DFT results

| Crystal | Case | Method | Remark | Result |
|---|---|---|---|---|
| α-cristobalite SiO2(101) slab bearing 4.9 single silanols (≡Si-OH) per square nanometer of surface | band of the O-H stretch of OH bonded to Hf and Si (one mode per cell) at the reacting site after the step Hf-O-H* + SiH3(NiPr2) → Hf-O-SiH3* + HNiPr2 (earlier: HfCl4 binds at O-H and loses Cl as HCl, then H2O replaces the grafted group's Cl with OH, releasing HCl (three times)), computational cell 1.6 nm² in area | GGA-PBEsol | not checked against measurements; the product may have lower forms; rough, from few k-points | sum of the two in-plane components of the infrared intensity per cell 160 km/mol |
| fluorinated rutile SnO2(110), with 4.7 terminal F and 4.7 bridging F per nm² | band of the Sn-F stretch of F bonded to Sn (6 modes per cell), 1.3 nm² cell | rev-vdW-DF2 | not checked against measurements | per-cell infrared absorption intensity for light polarized normal to the surface 120 km/mol |
| AlN(0001) with NH2 and NH3 coadsorbed in a 3:1 ratio and occupying all top-layer Al sites | band of the N-H stretch of hydrogen-bonded NH3 bonded to Al (the higher in wavenumber of 2 such; 3 modes per cell), computational cell 1.0 nm² in area | r²SCAN+rVV10 | not checked against measurements; the slab has an unscreened polarization field | per-cell infrared absorption intensity for light polarized normal to the surface 0.6 km/mol |
| otherwise hydrogen-saturated 2×1 silicon (001) surface | band of the symmetric stretch of H bonded to B and Si (mixed with the antisymmetric stretch of H bonded to B and Si; one mode per cell) at the reacting site after the step B2H6(g) → BH3* + BH3(g) (at the two atoms of one dimer (bare Si and bare Ge)), computational cell 2.4 nm² in area | GGA-PBEsol | not checked against measurements; the product may have lower forms | per-cell infrared absorption intensity for light polarized normal to the surface 2.4 km/mol |
| hydroxylated α-Al2O3(0001), with 15.3 bridging OH per nm² | band of the bend of OH bonded to two Al (one mode per cell) at the reacting site before the step O-MoF5* + H2O → O-MoF4(OH)* + HF (earlier: MoF6 binds at O-H and loses F as HF), 1.4 nm² cell | rev-vdW-DF2 | not checked against measurements; less sure, as it couples to atoms that were held | per-cell infrared absorption intensity for light polarized normal to the surface 0.0 km/mol |
| GaN(0001), with H on three in four of the top Ga atoms | band of the bend of GaH bonded to three N (9 modes per cell), 1.0 nm² cell | rev-vdW-DF2 | not checked against measurements; the slab has an unscreened polarization field | per-cell infrared absorption intensity for light polarized normal to the surface 0.0 km/mol |
| H-passivated Ge(100)-2×1 surface made up of H–Ge–Ge–H dimers | band of the rock of CH2 bonded to C and N (mixed with the rock of CH3 bonded to C; rock of CH3 bonded to N; the higher in wavenumber of 2 such; 2 modes per cell) at the reacting site after the step Ge-H* + Hf(NEtMe)4 → Ge-Hf(NEtMe)3* + HNEtMe, computational cell 1.3 nm² in area | r²SCAN+rVV10 | not checked against measurements; this method's intensities are noisy on Si and Ge, and weak ones by twofold or more; the product may have lower forms | per-cell infrared absorption intensity for light polarized normal to the surface 4.7 km/mol |
| hydroxylated (-111) face of monoclinic-phase HfO2 with singly coordinated OH at 2.3 nm⁻² and bridging OH at 2.3 nm⁻² | band of the skeletal bend at C bonded to C and three F (mixed with the skeletal bend at C bonded to C and two O; antisymmetric C-F stretch of CF bonded to C and two F; the 2nd highest in wavenumber of 4 such; one mode per cell) at the reacting site after the step OH* + CF3COOH → O2CCF3* + H2O, computational cell 1.3 nm² in area | rev-vdW-DF2 | not checked against measurements; the product may have lower forms | per-cell infrared absorption intensity for light polarized normal to the surface 0.5 km/mol |
| β-Si3N4(10-10) functionalized with NH2 at 4.5/nm² and NH at 4.5/nm² | band of the Si-N stretch of NH2 bonded to Si (mixed with the motion of the slab's own bonds; 3 modes per cell), computational cell 1.3 nm² in area | GGA-PBEsol | not checked against measurements; rough, from few k-points | sum of the two in-plane components of the infrared intensity per cell 41 km/mol |
| H-terminated diamond(111) (one H per surface C atom) | band of the bend of CH bonded to three C (mixed with the umbrella of CH3 bonded to Si; 7 modes per cell) at the reacting site after the step C-H* + SiMe3(NMe2) → C-SiMe3* + HNMe2, computational cell 0.9 nm² in area | GGA-PBEsol | not checked against measurements; the product may have lower forms; rough, from few k-points | sum of the two in-plane components of the infrared intensity per cell 26 km/mol |
| 4H-SiC(0001), with one H on each top Si atom | band of the symmetric Mo-O stretch of O bonded to Mo (one mode per cell) at the reacting site after the step Si-H* + MoO2Cl2 → Si-MoO2Cl* + HCl, 1.0 nm² cell | GGA-PBEsol | not checked against measurements; the product may have lower forms; rough, from few k-points | sum of the two in-plane components of the infrared intensity per cell 100 km/mol |